Computed values

## rutile TiO2 (P42/mnm), Hg on Ti's site, net spin 1 μB at charge +1 and 0 μB at charge 0
HISS results
remark: one charge is never the lowest (negative U); depends on the cell's size; such values missed their lab check
reorganisation energy λ for q = +1, starting at the q = 0 equilibrium geometry: 1.00 eV
mean number of phonons emitted (Huang–Rhys factor) on relaxing in charge state +1 from the charge 0 geometry: 17
effective harmonic phonon energy of the q = +1 potential energy curve in the +1/0 configuration coordinate diagram: 51 meV
reorganisation energy λ for q = 0, starting at the q = +1 equilibrium geometry: 1.07 eV
mean number of phonons emitted (Huang–Rhys factor) on relaxing in charge state 0 from the charge +1 geometry: 19
effective harmonic phonon energy of the q = 0 potential energy curve in the +1/0 configuration coordinate diagram: 51 meV

## bixbyite Sc2O3, point defect N_O, total magnetic moment 1 μB for q = +4 and 2 μB for q = +3, metastable configuration at q = +4
HSE06 results
remark: may be a broken-symmetry spin state; one charge is never the lowest (negative U); an unsure charge correction; one charge would lose its carrier to a band; such values missed their lab check
reorganisation energy λ for q = +4, starting at the q = +3 equilibrium geometry: 0.66 eV
mean number of phonons emitted (Huang–Rhys factor) on relaxing in charge state +4 from the charge +3 geometry: 13
effective harmonic phonon energy of the q = +4 potential energy curve in the +4/+3 configuration coordinate diagram: 38 meV
reorganisation energy λ for q = +3, starting at the q = +4 equilibrium geometry: 1.41 eV
mean number of phonons emitted (Huang–Rhys factor) on relaxing in charge state +3 from the charge +4 geometry: 26
effective harmonic phonon energy of the q = +3 potential energy curve in the +4/+3 configuration coordinate diagram: 49 meV

## 2H-AlN, Zn_Al-Va_N pair, total magnetization (μB): 0 for q = 0, 1 for q = -1
HISS results
remark: such values missed their lab check
reorganisation energy λ for q = 0, starting at the q = -1 equilibrium geometry: 0.96 eV
mean number of phonons emitted (Huang–Rhys factor) on relaxing in charge state 0 from the charge -1 geometry: 20
effective harmonic phonon energy of the q = 0 potential energy curve in the 0/-1 configuration coordinate diagram: 42 meV
reorganisation energy λ for q = -1, starting at the q = 0 equilibrium geometry: 0.92 eV
mean number of phonons emitted (Huang–Rhys factor) on relaxing in charge state -1 from the charge 0 geometry: 19
effective harmonic phonon energy of the q = -1 potential energy curve in the 0/-1 configuration coordinate diagram: 43 meV

## diamond-cubic Ge (Fd-3m), S_Ge-Va_Ge pair, total magnetization (μB): 1 for q = -1, 0 for q = -2
HSE06 results
remark: less sure for a partly filled level; depends on the cell's size; such values missed their lab check
reorganisation energy λ for q = -1, starting at the q = -2 equilibrium geometry: 0.05 eV
mean number of phonons emitted (Huang–Rhys factor) on relaxing in charge state -1 from the charge -2 geometry: 4.4
effective harmonic phonon energy of the q = -1 potential energy curve in the -1/-2 configuration coordinate diagram: 12 meV
reorganisation energy λ for q = -2, starting at the q = -1 equilibrium geometry: 0.06 eV
mean number of phonons emitted (Huang–Rhys factor) on relaxing in charge state -2 from the charge -1 geometry: 4.5
effective harmonic phonon energy of the q = -2 potential energy curve in the -1/-2 configuration coordinate diagram: 14 meV

## β-Ga2O3 (C2/m), Ca_Ga-Va_Ga pair, first Ga site 4-coordinate by O, mean 1.84 Å, second Ga site 6-coordinate by O, mean 2.00 Å, spin-only moments 1 μB (charge -1) and 0 μB (charge -2)
HSE06 results
remark: one charge is never the lowest (negative U); such values missed their lab check
reorganisation energy λ for q = -1, starting at the q = -2 equilibrium geometry: 1.59 eV
mean number of phonons emitted (Huang–Rhys factor) on relaxing in charge state -1 from the charge -2 geometry: 47
effective harmonic phonon energy of the q = -1 potential energy curve in the -1/-2 configuration coordinate diagram: 30 meV
reorganisation energy λ for q = -2, starting at the q = -1 equilibrium geometry: 1.69 eV
mean number of phonons emitted (Huang–Rhys factor) on relaxing in charge state -2 from the charge -1 geometry: 52
effective harmonic phonon energy of the q = -2 potential energy curve in the -1/-2 configuration coordinate diagram: 29 meV

## HfSiO4 (I4_1/amd), point defect N_O, total magnetization (μB): 1 for q = +4, 2 for q = +3
r2SCAN results
remark: it has rearranged away from the named sites; the same atoms are lower as another defect; one charge is never the lowest (negative U); the spin is unsure; from an extrapolated curve; such values missed their lab check
reorganisation energy λ for q = +4, starting at the q = +3 equilibrium geometry: 3.63 eV

## 4H-SiC (P6_3mc), Va_C-H_i pair, C_h site, net magnetic moment 1 μB at q = +2 and 0 μB at q = +1, not the lowest-energy form but a metastable one at q = +1
DD-r2SCAN results
remark: one charge is never the lowest (negative U); such values missed their lab check
reorganisation energy λ for q = +2, starting at the q = +1 equilibrium geometry: 0.71 eV
mean number of phonons emitted (Huang–Rhys factor) on relaxing in charge state +2 from the charge +1 geometry: 16
effective harmonic phonon energy of the q = +2 potential energy curve in the +2/+1 configuration coordinate diagram: 40 meV
reorganisation energy λ for q = +1, starting at the q = +2 equilibrium geometry: 0.64 eV
mean number of phonons emitted (Huang–Rhys factor) on relaxing in charge state +1 from the charge +2 geometry: 14
effective harmonic phonon energy of the q = +1 potential energy curve in the +2/+1 configuration coordinate diagram: 42 meV

## alpha-quartz SiO2 (P3221), Ge on Si's site next to a vacancy of O, net spin 0 μB at charge 0 and 1 μB at charge -1
HSE06 results
remark: the same atoms are lower as another defect; from an extrapolated curve; such values missed their lab check
reorganisation energy λ for q = -1, starting at the q = 0 equilibrium geometry: 2.13 eV
mean number of phonons emitted (Huang–Rhys factor) on relaxing in charge state -1 from the charge 0 geometry: 82

## InGaZnO4 (P2/m), Ga on Zn's site next to a vacancy of In, with its cations ordered, on the In site with 6 O neighbours at a mean 2.19 Å, net spin 1 μB at charge +1 and 2 μB at charge 0, in a metastable form at charge +1
HSE06 results
remark: may be a broken-symmetry spin state; one charge is never the lowest (negative U); the same atoms are lower as another defect; from an extrapolated curve; such values missed their lab check
reorganisation energy λ for q = +1, starting at the q = 0 equilibrium geometry: 1.12 eV
mean number of phonons emitted (Huang–Rhys factor) on relaxing in charge state +1 from the charge 0 geometry: 37

## B1 MgO, point defect Tc_Mg, total magnetization (μB): 1 for q = 0, 0 for q = -1
HSE06 results
remark: such values missed their lab check
reorganisation energy λ for q = 0, starting at the q = -1 equilibrium geometry: 1.18 eV
mean number of phonons emitted (Huang–Rhys factor) on relaxing in charge state 0 from the charge -1 geometry: 15
effective harmonic phonon energy of the q = 0 potential energy curve in the 0/-1 configuration coordinate diagram: 73 meV
reorganisation energy λ for q = -1, starting at the q = 0 equilibrium geometry: 1.20 eV
mean number of phonons emitted (Huang–Rhys factor) on relaxing in charge state -1 from the charge 0 geometry: 16
effective harmonic phonon energy of the q = -1 potential energy curve in the 0/-1 configuration coordinate diagram: 72 meV

## tetragonal SrTiO3 (I4/mcm), Os on Ti's site, net spin 2 μB at charge +2 and 3 μB at charge +1
DD-r2SCAN results
remark: depends on the cell's size; may include a distortion of the host itself; such values missed their lab check
reorganisation energy λ for q = +2, starting at the q = +1 equilibrium geometry: 0.87 eV
mean number of phonons emitted (Huang–Rhys factor) on relaxing in charge state +2 from the charge +1 geometry: 15
effective harmonic phonon energy of the q = +2 potential energy curve in the +2/+1 configuration coordinate diagram: 48 meV
reorganisation energy λ for q = +1, starting at the q = +2 equilibrium geometry: 0.91 eV
mean number of phonons emitted (Huang–Rhys factor) on relaxing in charge state +1 from the charge +2 geometry: 16
effective harmonic phonon energy of the q = +1 potential energy curve in the +2/+1 configuration coordinate diagram: 48 meV

## cubic ZnS, point defect Cr_Zn, total magnetization (μB): 3 for q = +1, 4 for q = 0
DD-r2SCAN results
remark: such values missed their lab check
reorganisation energy λ for q = +1, starting at the q = 0 equilibrium geometry: 0.48 eV
mean number of phonons emitted (Huang–Rhys factor) on relaxing in charge state +1 from the charge 0 geometry: 19
effective harmonic phonon energy of the q = +1 potential energy curve in the +1/0 configuration coordinate diagram: 23 meV
reorganisation energy λ for q = 0, starting at the q = +1 equilibrium geometry: 0.49 eV
mean number of phonons emitted (Huang–Rhys factor) on relaxing in charge state 0 from the charge +1 geometry: 20
effective harmonic phonon energy of the q = 0 potential energy curve in the +1/0 configuration coordinate diagram: 23 meV

## wurtzite GaN, F_N-S_N pair, total magnetic moment 0 μB for q = +3 and 1 μB for q = +2, metastable configuration at q = +3
DD-r2SCAN results
remark: one charge is never the lowest (negative U); the pair isn't bound at some charges; such values missed their lab check
reorganisation energy λ for q = +3, starting at the q = +2 equilibrium geometry: 1.53 eV

## diamond cubic Si (Fd-3m), Zn on Si's site next to interstitial F, net spin 1 μB at charge 0 and 0 μB at charge -1
r2SCAN results
remark: from an extrapolated curve; such values missed their lab check
reorganisation energy λ for q = 0, starting at the q = -1 equilibrium geometry: 0.11 eV
mean number of phonons emitted (Huang–Rhys factor) on relaxing in charge state 0 from the charge -1 geometry: 5.0

## alpha-BeO, point defect Va_Be, total magnetization (μB): 2 for q = 0, 1 for q = -1
HSE06 results
remark: such values missed their lab check
reorganisation energy λ for q = 0, starting at the q = -1 equilibrium geometry: 0.91 eV
mean number of phonons emitted (Huang–Rhys factor) on relaxing in charge state 0 from the charge -1 geometry: 9.3
effective harmonic phonon energy of the q = 0 potential energy curve in the 0/-1 configuration coordinate diagram: 83 meV
reorganisation energy λ for q = -1, starting at the q = 0 equilibrium geometry: 0.97 eV
mean number of phonons emitted (Huang–Rhys factor) on relaxing in charge state -1 from the charge 0 geometry: 9.0
effective harmonic phonon energy of the q = -1 potential energy curve in the 0/-1 configuration coordinate diagram: 97 meV

## rutile GeO2 (P4_2/mnm), point defect Os_Ge, total magnetization (μB): 0 for q = +2, 1 for q = +1
DD-r2SCAN results
remark: a lower electronic state was found; such values missed their lab check
reorganisation energy λ for q = +2, starting at the q = +1 equilibrium geometry: 0.82 eV
mean number of phonons emitted (Huang–Rhys factor) on relaxing in charge state +2 from the charge +1 geometry: 11
effective harmonic phonon energy of the q = +2 potential energy curve in the +2/+1 configuration coordinate diagram: 69 meV
reorganisation energy λ for q = +1, starting at the q = +2 equilibrium geometry: 0.84 eV
mean number of phonons emitted (Huang–Rhys factor) on relaxing in charge state +1 from the charge +2 geometry: 11
effective harmonic phonon energy of the q = +1 potential energy curve in the +2/+1 configuration coordinate diagram: 70 meV